How well do first-principles methods describe Ca2GeS4 (Pnma)?

### Density
| source | value | notes |
|---|---|---|
| expt. | 2.58 g/cm³ | orthorhombic |
| expt. | 2.66 g/cm³ | orthorhombic, calculated from X-ray cell |
| HSE06 | 2.6 g/cm³ | calculated |
| r2SCAN | 2.62 g/cm³ | calculated |
| r2SCAN+rVV10 | 2.66 g/cm³ | calculated |